At the r²SCAN level, the tetragonal LiLaPd6B(101) surface (P4/nmm, No. 129) shows a work function of 3.98 eV.

At the r²SCAN level, the (310) surface of Zr3TiO (Pm-3m) shows a work function of 3.21 eV.

At the r²SCAN+rVV10 level, the hexagonal Y4AlN3(10-12) surface (P63/mmc, No. 194) shows a work function of 2.87 eV.

At the r²SCAN level, the (301) surface of Zr3Ru2OsB3 (P2/m) shows a work function of 3.89 eV.

According to r²SCAN, the orthorhombic YHf2GaN(130) surface (Cmcm, No. 63) has a work function of 3.39 eV.

At the r²SCAN level, the trigonal ScZrHg2B3(0001) surface (P-3m1, No. 164) shows a work function of 4.42 eV.

According to r²SCAN, the orthorhombic LaB2C(121) surface (Pbam, No. 55) has a work function of 2.50 eV.

According to r²SCAN, the cubic MgRh2Ga(110) surface (Fm-3m, No. 225) has a work function of 4.37 eV.

According to r²SCAN, the rhombohedral Y6Pt7Cu(02-21) surface (R-3, No. 148) has a work function of 3.04 eV.

At the r²SCAN level, the (001) surface of TaNi5Te2 (I4/mmm) (no spin) shows a work function of 4.13 eV.

According to r²SCAN, the orthorhombic W2FeNiB2(120) surface (Pmn21, No. 31) has a work function of 4.98 eV.

At the r²SCAN level, the hexagonal SrCu2Si(0001) surface (P63/mmc, No. 194) shows a work function of 2.69 eV.